Relaxed structures from a DFT study of the reaction O-Sb(NMe2)2* + H → O-Sb(NMe2)(NMeCH2)* + H2 (hydrogen abstraction by a radical; following O-H* + Sb(NMe2)3 → O-Sb(NMe2)2* + HNMe2; the grafted Sb is bonded to one O of the surface) on α-cristobalite SiO2(101) with 4.9 single silanols per nm²

They can include metastable forms and reference structures, such as a clean host or a free molecule. Learned potentials proposed many of the starting structures, and made any amorphous part.

A slab (C4H26N2O64SbSi32, net moment 1 μB), relaxed in r2SCAN+rVV10 with the first 40 atoms held:
129
Lattice="12.8567 0 0 -2.0524 12.6918 0 0 0 25" pbc="T T F"
H 7.08 2.814 6
H 3.353 5.987 6
H -0.375 9.16 6
H 8.755 12.333 6
H 1.73 0.184 6.474
H 10.859 3.357 6.474
H 7.132 6.53 6.474
H 3.405 9.703 6.474
O 5.86 1.102 7.332
O 2.133 4.275 7.332
O 11.262 7.448 7.332
O 7.535 10.621 7.332
Si 6.589 2.542 7.355
Si 2.862 5.715 7.355
Si -0.866 8.888 7.355
Si 8.264 12.061 7.355
Si 2.254 0.294 7.843
O 9.266 0.518 7.774
Si 11.383 3.467 7.843
O 5.539 3.691 7.774
Si 7.656 6.64 7.843
O 1.812 6.864 7.774
Si 3.929 9.813 7.843
O 10.942 10.037 7.774
O 0 2.816 7.898
O 9.129 5.989 7.898
O 5.402 9.162 7.898
O 1.675 12.335 7.898
Si 5.232 0.017 8.345
O 2.383 1.84 8.29
Si 1.505 3.19 8.345
O 11.512 5.013 8.29
Si 10.634 6.363 8.345
O 7.785 8.186 8.29
Si 6.907 9.536 8.345
O 4.058 11.358 8.29
O 7.806 2.577 8.414
O 4.078 5.75 8.414
O 0.351 8.923 8.414
O 9.48 12.096 8.414
Si 10.777 11.238 8.85
Si 9.108 1.72 8.854
O 10.407 2.678 8.864
Si 5.376 4.89 8.861
O 6.68 5.845 8.864
Si 1.65 8.067 8.855
O 2.955 9.018 8.864
O -0.775 12.191 8.865
O 5.235 0.661 9.828
O 1.519 3.854 9.807
O 10.657 6.998 9.827
O 6.951 10.164 9.826
O 10.554 10.66 10.341
O 8.941 1.147 10.356
O 5.18 4.332 10.369
O 1.453 7.519 10.364
O 0.098 2.16 11.224
Si 0.861 3.591 11.248
O 9.189 5.332 11.236
O 5.496 8.475 11.227
O 1.753 11.664 11.21
Si 4.584 0.395 11.283
Si 9.981 6.745 11.263
Si 6.272 9.899 11.257
O -0.178 4.783 11.588
O 8.965 7.955 11.598
O 5.244 11.1 11.571
O 3.571 1.588 11.675
Si 9.404 1.355 11.896
Si 5.635 4.512 11.916
Si 1.913 7.713 11.906
Si 11.054 10.86 11.866
O 3.391 7.114 12.143
O -0.335 10.229 12.063
O 10.884 0.777 12.172
O 7.119 3.923 12.153
O 9.49 2.92 12.284
O 2.036 3.639 12.346
O 5.742 6.075 12.322
O 2.02 9.267 12.337
O -1.675 12.422 12.251
O 5.774 0.385 12.384
Si 12.443 1.132 12.377
Si 8.665 4.302 12.381
O 11.133 6.761 12.4
Si 4.94 7.472 12.381
O 7.418 9.931 12.399
Si 1.196 10.661 12.362
Si -0.399 5.897 12.744
Si 8.745 9.073 12.749
Si 5.046 12.216 12.726
O 8.354 0.542 12.82
Si 3.304 2.732 12.802
O 0.867 6.899 12.838
O 10.011 10.077 12.833
O 4.609 3.703 12.869
O -0.131 1.817 13.83
O 8.898 5.003 13.838
O 5.158 8.209 13.826
O 1.385 11.446 13.752
H 0.81 1.875 14.081
O 2.819 2.115 14.205
H 9.806 4.959 14.17
O -0.74 5.162 14.159
H 6.059 8.164 14.175
O 8.419 8.346 14.17
H 4.974 10.515 14.165
O 4.812 11.467 14.156
H -0.373 4.281 14.296
H 8.745 7.447 14.287
H 5.736 0.968 14.763
H 3.282 1.399 14.784
H -0.709 12.27 14.838
H 11.041 10.953 15.243
Sb 1.942 11.143 15.611
C -1.071 11.643 15.652
C 5.348 1.145 15.762
N 4.015 0.537 15.902
H 5.255 2.226 15.897
N 0.033 10.905 16.246
H -1.564 12.279 16.396
H 6.072 0.77 16.496
C 3.433 0.935 17.19
H 3.287 2.019 17.186
H 2.468 0.456 17.342
C -0.269 10.053 17.282
H -1.299 9.757 17.421
H 0.528 9.468 17.722
H 4.082 0.688 18.041

A slab (C4H26N2O64SbSi32, net moment 1 μB), relaxed in r2SCAN+rVV10 with the first 40 atoms held:
129
Lattice="12.8567 0 0 -2.0524 12.6918 0 0 0 25" pbc="T T F"
H 7.08 2.814 6
H 3.353 5.987 6
H -0.375 9.16 6
H 8.755 12.333 6
H 1.73 0.184 6.474
H 10.859 3.357 6.474
H 7.132 6.53 6.474
H 3.405 9.703 6.474
O 5.86 1.102 7.332
O 2.133 4.275 7.332
O 11.262 7.448 7.332
O 7.535 10.621 7.332
Si 6.589 2.542 7.355
Si 2.862 5.715 7.355
Si -0.866 8.888 7.355
Si 8.264 12.061 7.355
Si 2.254 0.294 7.843
O 9.266 0.518 7.774
Si 11.383 3.467 7.843
O 5.539 3.691 7.774
Si 7.656 6.64 7.843
O 1.812 6.864 7.774
Si 3.929 9.813 7.843
O 10.942 10.037 7.774
O 0 2.816 7.898
O 9.129 5.989 7.898
O 5.402 9.162 7.898
O 1.675 12.335 7.898
Si 5.232 0.017 8.345
O 2.383 1.84 8.29
Si 1.505 3.19 8.345
O 11.512 5.013 8.29
Si 10.634 6.363 8.345
O 7.785 8.186 8.29
Si 6.907 9.536 8.345
O 4.058 11.358 8.29
O 7.806 2.577 8.414
O 4.078 5.75 8.414
O 0.351 8.923 8.414
O 9.48 12.096 8.414
Si 9.108 1.72 8.854
O 10.407 2.678 8.864
Si 5.375 4.89 8.86
O 6.68 5.845 8.865
Si 1.65 8.066 8.854
O 2.956 9.018 8.864
Si 10.777 11.238 8.851
O -0.775 12.191 8.865
O 5.241 0.664 9.827
O 1.517 3.854 9.808
O 10.66 6.997 9.827
O 6.949 10.162 9.827
O 10.549 10.661 10.341
O 8.941 1.15 10.358
O 5.177 4.332 10.368
O 1.453 7.514 10.362
O 0.099 2.157 11.226
Si 0.861 3.588 11.25
O 9.192 5.325 11.229
O 5.493 8.474 11.228
O 1.754 11.663 11.193
Si 4.584 0.394 11.279
Si 9.98 6.741 11.261
Si 6.27 9.897 11.258
O -0.178 4.78 11.592
O 8.958 7.945 11.594
O 5.243 11.098 11.574
O 3.57 1.587 11.668
Si 9.404 1.354 11.899
Si 5.633 4.51 11.915
Si 1.912 7.714 11.903
Si 11.052 10.855 11.868
O -0.334 10.225 12.047
O 7.118 3.924 12.148
O 3.388 7.111 12.146
O 10.883 0.777 12.175
O 9.487 2.919 12.293
O 2.038 3.638 12.345
O 5.739 6.074 12.324
O 2.022 9.269 12.327
Si 1.195 10.662 12.346
O -1.677 12.417 12.253
O 5.769 0.383 12.386
Si 12.443 1.129 12.379
Si 8.663 4.301 12.377
O 11.129 6.757 12.401
Si 4.937 7.47 12.381
O 7.416 9.923 12.401
Si -0.399 5.897 12.743
Si 8.744 9.065 12.746
Si 5.042 12.216 12.728
O 8.351 0.541 12.82
Si 3.304 2.727 12.8
O 0.864 6.904 12.837
O 10.009 10.066 12.829
O 4.609 3.699 12.868
O 1.388 11.454 13.73
O -0.128 1.813 13.831
O 8.893 5.014 13.831
O 5.156 8.207 13.827
H 0.813 1.868 14.084
O 2.822 2.107 14.2
H 9.8 4.968 14.164
O -0.733 5.168 14.163
H 8.71 7.41 14.249
H 6.061 8.171 14.168
O 8.423 8.328 14.166
H 4.966 10.513 14.163
O 4.812 11.467 14.159
H -0.371 4.284 14.297
H 3.266 1.366 14.767
H -0.893 12.159 14.849
H 5.761 0.875 14.926
Sb 1.915 11.087 15.59
C -1.064 11.448 15.642
N 3.932 0.486 15.9
C 5.277 1.081 15.877
H 5.183 2.166 15.979
H 10.792 11.213 15.977
N -0.014 10.735 16.129
H 5.922 0.717 16.687
H -1.021 8.999 16.747
C 3.248 0.869 17.14
C -0.299 9.723 17.134
H 2.244 0.446 17.166
H 3.16 1.959 17.166
H 0.615 9.188 17.399
H 3.794 0.558 18.041
H -0.711 10.172 18.044
